Simulation summary

Boltzmann equation in the hybrid HSE06, with S's mass set to 67 gives defect chalcopyrite zinc gallium sulfide [I-4] (temperature: 300, grain: 20, mass of: S, mass: 67.0) a HSE06 Boltzmann-transport mean phonon thermal conductivity at 300 K with mass substitution on one element of 11.83 W/(m·K), a phonon thermal conductivity κ_ph in the best heat-conducting direction at 300 K from HSE06 Boltzmann transport, with the mass of one atomic species altered of 14.78 W/(m·K), a lowest directional κ_L at 300 K from the HSE06 phonon Boltzmann transport equation with one element's mass modified of 10.35 W/(m·K), a HSE06 BTE anisotropy factor of κ_lat (max/min over directions) at T = 300 K with the mass of one atomic species changed of 1.43, an average κ_L without isotope scattering at 300 K (HSE06 BTE, one element's mass modified) of 12.07 W/(m·K) and a mean relative phonon linewidth at 300 K (BTE, HSE06, one element's mass changed) of 0.70 %. Boltzmann equation in the hybrid HSE06, with Zn's mass set to 24.3 predicts that Zn2PN3 [Cmc21] (temperature: 300, mass of: Zn, mass: 24.3) has a HSE06 Boltzmann-transport mean phonon thermal conductivity at 300 K with mass substitution on one element of 41.81 W/(m·K), a phonon thermal conductivity κ_ph in the best heat-conducting direction at 300 K from HSE06 Boltzmann transport, with the mass of one atomic species altered of 47.56 W/(m·K), a lowest directional κ_L at 300 K from the HSE06 phonon Boltzmann transport equation with one element's mass modified of 38.75 W/(m·K), a HSE06 BTE anisotropy factor of κ_lat (max/min over directions) at T = 300 K with the mass of one atomic species changed of 1.23, an average κ_L without isotope scattering at 300 K (HSE06 BTE, one element's mass modified) of 42.64 W/(m·K) and a mean relative phonon linewidth at 300 K (BTE, HSE06, one element's mass changed) of 0.81 %. Boltzmann equation in the hybrid HSE06, with Mg's mass set to 118.7 gives ilmenite-type magnesium metastannate (temperature: 300, grain: 20, mass of: Mg, mass: 118.7) a HSE06 Boltzmann-transport mean phonon thermal conductivity at 300 K with mass substitution on one element of 10.41 W/(m·K), a phonon thermal conductivity κ_ph in the best heat-conducting direction at 300 K from HSE06 Boltzmann transport, with the mass of one atomic species altered of 10.71 W/(m·K), a lowest directional κ_L at 300 K from the HSE06 phonon Boltzmann transport equation with one element's mass modified of 9.82 W/(m·K), a HSE06 BTE anisotropy factor of κ_lat (max/min over directions) at T = 300 K with the mass of one atomic species changed of 1.09, an average κ_L without isotope scattering at 300 K (HSE06 BTE, one element's mass modified) of 10.80 W/(m·K) and a mean relative phonon linewidth at 300 K (BTE, HSE06, one element's mass changed) of 1.53 %. Boltzmann equation in the hybrid HSE06, with Be's mass set to 65.4 predicts that Be2Si2As3P [C2] (temperature: 300, mass of: Be, mass: 65.4) has a HSE06 Boltzmann-transport mean phonon thermal conductivity at 300 K with mass substitution on one element of 40.00 W/(m·K), a phonon thermal conductivity κ_ph in the best heat-conducting direction at 300 K from HSE06 Boltzmann transport, with the mass of one atomic species altered of 40.71 W/(m·K), a lowest directional κ_L at 300 K from the HSE06 phonon Boltzmann transport equation with one element's mass modified of 38.89 W/(m·K), a HSE06 BTE anisotropy factor of κ_lat (max/min over directions) at T = 300 K with the mass of one atomic species changed of 1.05, an average κ_L without isotope scattering at 300 K (HSE06 BTE, one element's mass modified) of 40.11 W/(m·K) and a mean relative phonon linewidth at 300 K (BTE, HSE06, one element's mass changed) of 0.38 %. Boltzmann equation in the hybrid HSE06, with Cu's mass set to 27 gives chalcopyrite copper aluminium disulphide (temperature: 300, mass of: Cu, mass: 27.0) a HSE06 Boltzmann-transport mean phonon thermal conductivity at 300 K with mass substitution on one element of 11.07 W/(m·K), a phonon thermal conductivity κ_ph in the best heat-conducting direction at 300 K from HSE06 Boltzmann transport, with the mass of one atomic species altered of 11.62 W/(m·K), a lowest directional κ_L at 300 K from the HSE06 phonon Boltzmann transport equation with one element's mass modified of 10.80 W/(m·K), a HSE06 BTE anisotropy factor of κ_lat (max/min over directions) at T = 300 K with the mass of one atomic species changed of 1.08, an average κ_L without isotope scattering at 300 K (HSE06 BTE, one element's mass modified) of 11.11 W/(m·K) and a mean relative phonon linewidth at 300 K (BTE, HSE06, one element's mass changed) of 2.15 %. Boltzmann equation in the hybrid HSE06, with Te's mass set to 79 predicts that chalcopyrite copper aluminium ditelluride (temperature: 300, mass of: Te, mass: 79.0) has a HSE06 Boltzmann-transport mean phonon thermal conductivity at 300 K with mass substitution on one element of 6.76 W/(m·K), a phonon thermal conductivity κ_ph in the best heat-conducting direction at 300 K from HSE06 Boltzmann transport, with the mass of one atomic species altered of 7.06 W/(m·K), a lowest directional κ_L at 300 K from the HSE06 phonon Boltzmann transport equation with one element's mass modified of 6.61 W/(m·K), a HSE06 BTE anisotropy factor of κ_lat (max/min over directions) at T = 300 K with the mass of one atomic species changed of 1.07, an average κ_L without isotope scattering at 300 K (HSE06 BTE, one element's mass modified) of 6.82 W/(m·K) and a mean relative phonon linewidth at 300 K (BTE, HSE06, one element's mass changed) of 1.30 %. Boltzmann equation in the hybrid HSE06, with Ga's mass set to 300 gives GaGeO3 [P-31m] (temperature: 300, mass of: Ga, mass: 300.0) a HSE06 Boltzmann-transport mean phonon thermal conductivity at 300 K with mass substitution on one element of 19.77 W/(m·K), a phonon thermal conductivity κ_ph in the best heat-conducting direction at 300 K from HSE06 Boltzmann transport, with the mass of one atomic species altered of 21.69 W/(m·K), a lowest directional κ_L at 300 K from the HSE06 phonon Boltzmann transport equation with one element's mass modified of 15.93 W/(m·K), a HSE06 BTE anisotropy factor of κ_lat (max/min over directions) at T = 300 K with the mass of one atomic species changed of 1.36, an average κ_L without isotope scattering at 300 K (HSE06 BTE, one element's mass modified) of 20.29 W/(m·K) and a mean relative phonon linewidth at 300 K (BTE, HSE06, one element's mass changed) of 1.10 %. Boltzmann equation in the hybrid HSE06, with N's mass set to 31 predicts that beta-gallium mononitride (temperature: 300, mass of: N, mass: 31.0) has a HSE06 Boltzmann-transport mean phonon thermal conductivity at 300 K with mass substitution on one element of 134.38 W/(m·K), a phonon thermal conductivity κ_ph in the best heat-conducting direction at 300 K from HSE06 Boltzmann transport, with the mass of one atomic species altered of 134.38 W/(m·K), a lowest directional κ_L at 300 K from the HSE06 phonon Boltzmann transport equation with one element's mass modified of 134.38 W/(m·K), a HSE06 BTE anisotropy factor of κ_lat (max/min over directions) at T = 300 K with the mass of one atomic species changed of 1.00, an average κ_L without isotope scattering at 300 K (HSE06 BTE, one element's mass modified) of 142.60 W/(m·K) and a mean relative phonon linewidth at 300 K (BTE, HSE06, one element's mass changed) of 0.30 %. Boltzmann equation in the hybrid HSE06, with Sr's mass set to 137.3 gives pekovite (SrSi2B2O8) (temperature: 300, mass of: Sr, mass: 137.3) a HSE06 Boltzmann-transport mean phonon thermal conductivity at 300 K with mass substitution on one element of 4.84 W/(m·K), a phonon thermal conductivity κ_ph in the best heat-conducting direction at 300 K from HSE06 Boltzmann transport, with the mass of one atomic species altered of 5.29 W/(m·K), a lowest directional κ_L at 300 K from the HSE06 phonon Boltzmann transport equation with one element's mass modified of 4.24 W/(m·K), a HSE06 BTE anisotropy factor of κ_lat (max/min over directions) at T = 300 K with the mass of one atomic species changed of 1.25, an average κ_L without isotope scattering at 300 K (HSE06 BTE, one element's mass modified) of 4.96 W/(m·K) and a mean relative phonon linewidth at 300 K (BTE, HSE06, one element's mass changed) of 1.21 %. Boltzmann equation in the hybrid HSE06, with In's mass set to 27 predicts that Y3InN2 [P63/mmc] (temperature: 300, mass of: In, mass: 27.0) (remark: without scattering by electrons; metallic, and in good metals electrons carry most of the heat; the lattice part leaves out scattering by electrons, so may be too high) has a HSE06 Boltzmann-transport mean phonon thermal conductivity at 300 K with mass substitution on one element of 8.75 W/(m·K), a phonon thermal conductivity κ_ph in the best heat-conducting direction at 300 K from HSE06 Boltzmann transport, with the mass of one atomic species altered of 10.55 W/(m·K), a lowest directional κ_L at 300 K from the HSE06 phonon Boltzmann transport equation with one element's mass modified of 5.14 W/(m·K), a HSE06 BTE anisotropy factor of κ_lat (max/min over directions) at T = 300 K with the mass of one atomic species changed of 2.05, an average κ_L without isotope scattering at 300 K (HSE06 BTE, one element's mass modified) of 8.75 W/(m·K) and a κ_lat(300 K) along the a axis from the BTE with HSE06 force constants and mass substitution on one element of 10.55 W/(m·K). Boltzmann equation in the hybrid HSE06, with Ra's mass set to 137.3 gives RaCu2O2 [I41/amd] (temperature: 300, mass of: Ra, mass: 137.3) a HSE06 Boltzmann-transport mean phonon thermal conductivity at 300 K with mass substitution on one element of 2.96 W/(m·K), a phonon thermal conductivity κ_ph in the best heat-conducting direction at 300 K from HSE06 Boltzmann transport, with the mass of one atomic species altered of 3.48 W/(m·K), a lowest directional κ_L at 300 K from the HSE06 phonon Boltzmann transport equation with one element's mass modified of 1.92 W/(m·K), a HSE06 BTE anisotropy factor of κ_lat (max/min over directions) at T = 300 K with the mass of one atomic species changed of 1.81, an average κ_L without isotope scattering at 300 K (HSE06 BTE, one element's mass modified) of 2.98 W/(m·K) and a mean relative phonon linewidth at 300 K (BTE, HSE06, one element's mass changed) of 3.98 %. Boltzmann equation in the hybrid HSE06, with Sr's mass set to 226 gives Sr2Cu3O5 [Cmmm] (temperature: 300, mass of: Sr, mass: 226.0) (remark: without scattering by spins) a HSE06 Boltzmann-transport mean phonon thermal conductivity at 300 K with mass substitution on one element of 5.45 W/(m·K), a phonon thermal conductivity κ_ph in the best heat-conducting direction at 300 K from HSE06 Boltzmann transport, with the mass of one atomic species altered of 7.49 W/(m·K), a lowest directional κ_L at 300 K from the HSE06 phonon Boltzmann transport equation with one element's mass modified of 3.89 W/(m·K), a HSE06 BTE anisotropy factor of κ_lat (max/min over directions) at T = 300 K with the mass of one atomic species changed of 1.93, an average κ_L without isotope scattering at 300 K (HSE06 BTE, one element's mass modified) of 5.48 W/(m·K) and a κ_lat(300 K) along the a axis from the BTE with HSE06 force constants and mass substitution on one element of 7.49 W/(m·K).